We ran DFT (r2SCAN) on MgGa$_2$SnN$_4$ (space group #31) and found that its calculated bandgap is 1.80 eV.